ordered Cd₀.₅Zn₀.₅S₀.₅Se₀.₅ (space group Pmm2), P-for-S substitution, 1 of 8 replaced by DFT-PBEsol => lattice parameter along the a axis 3.995 Å, b 4.053 Å, unit-cell edge length c 5.809 Å, mean distance between the dopant and its 4 nearest neighbours 2.391 Å, change in cell volume per atom -0.014 %
CuCr₄AlTe₈ (space group I4̄m2), Br-for-Te substitution (next to 1 Al and 3 Cr), 1 of 16 replaced by DFT-PBE => lattice parameter along the a axis 8.064 Å, unit-cell edge length c 11.38 Å, mean distance between the dopant and its 4 nearest neighbours 2.887 Å, change in cell volume per atom 0.455 %
silver aluminium telluride (space group I4̄2d), Hg-for-Ag substitution, 12.5% Hg substitution by DFT-r2SCAN => lattice parameter along the a axis 6.460 Å, unit-cell edge length c 11.96 Å, mean distance between the dopant and its 4 nearest neighbours 2.959 Å, change in cell volume per atom 1.711 %
ordered W₀.₇₅Mo₀.₂₅Si₂ (space group Pmmm), Ni-for-Si substitution (next to 1 Mo, 5 Si and 4 W), 1 of 16 replaced by DFT-PBE => lattice parameter along the a axis 3.208 Å, b 6.423 Å, unit-cell edge length c 7.959 Å, mean distance between the dopant and its 10 nearest neighbours 2.602 Å, change in cell volume per atom -0.160 %
C11b molybdenum disilicide, Ga-for-Si substitution, 1 of 18 replaced by DFT-PBE => lattice parameter along the a axis 3.219 Å, unit-cell edge length c 7.925 Å, mean distance between the dopant and its 10 nearest neighbours 2.660 Å, change in cell volume per atom 0.750 %
ordered ZnS₀.₈₇₅Se₀.₁₂₅ (space group P3m1), Cl-for-S substitution (site 2 of 7), 14.3% Cl substitution by DFT-PBEsol => lattice parameter along the a axis 3.817 Å, unit-cell edge length c 25.86 Å, mean distance between the dopant and its 4 nearest neighbours 2.625 Å, change in cell volume per atom 3.910 %
ordered Sn₀.₂Si₀.₃Ge₀.₅ (space group Cm) by DFT-r2SCAN => lattice parameter along the a axis 7.072 Å, b 20.36 Å, unit-cell edge length c 4.067 Å
MoSSe (space group P6₃mc) by PBE+D3(BJ) => lattice parameter along the a axis 3.210 Å, unit-cell edge length c 12.36 Å
GaAl₅P₆ (space group C222) by DFT-PBE => lattice parameter along the a axis 5.509 Å, b 16.50 Å, unit-cell edge length c 5.509 Å
SnGe5 (space group P3m1), Ga substituting for Sn, 1 in 4 by DFT-PBE => lattice parameter along the a axis 4.149 Å, unit-cell edge length c 10.22 Å, mean distance between the dopant and its 4 nearest neighbours 2.480 Å, change in cell volume per atom -2.083 %
AlB2-type chromium diboride by DFT-PBEsol => lattice parameter along the a axis 2.956 Å, unit-cell edge length c 2.932 Å, ρ_calc 5.511 g/cm3, mean nearest-neighbour (NN) spacing 1.888 Å, shortest interatomic distance 1.707 Å [experiment: a = 2.969 Å (hexagonal), density 5.22 g/cm³ (pycnometry)]
AlCu (space group P4/mmm), Ni-for-Al substitution, 1 of 16 replaced by DFT-PBE => lattice parameter along the a axis 2.870 Å, unit-cell edge length c 3.218 Å, mean distance between the dopant and its 12 nearest neighbours 2.653 Å, change in cell volume per atom -2.097 %
Re₂MoO₉ (space group Cmmm) by DFT-PBEsol => lattice parameter along the a axis 7.345 Å, b 12.78 Å, unit-cell edge length c 3.771 Å
Zr₅Ge₃ (space group P6₃/mcm) by DFT-PBEsol => lattice parameter along the a axis 8.016 Å, unit-cell edge length c 5.552 Å [experiment: a = 8.029, c = 5.594 Å (D8_8)]
RhCuAl₂ (space group C2/m) by DFT-PBEsol => lattice parameter along the a axis 8.219 Å, b 2.853 Å, unit-cell edge length c 4.710 Å, ρ_calc 6.785 g/cm3, mean nearest-neighbour (NN) spacing 2.558 Å, lattice parameter β (conventional cell) 102.3 degrees
Al4P3As (space group R3m) by DFT-PBEsol => lattice parameter along the a axis 3.909 Å, unit-cell edge length c 38.30 Å